Aurivillius-phase SrBi2Ta2O9 [Cmc21], interstitial N by r2SCAN -> nearest-neighbour N–O distance, charge state +5 1.25 angstrom, nearest-neighbour N–O distance, charge state +3 1.24 angstrom, nearest-neighbour N–O distance, charge state 0 1.36 angstrom, nearest-neighbour N–O distance, charge state -1 1.47 angstrom, nearest-neighbour N–Ta distance, charge state -3 2.07 angstrom